Within DFT-r2SCAN, tetragonal Ni2MnAl in I4/mmm is found to have a calculated band gap of 0.00 eV.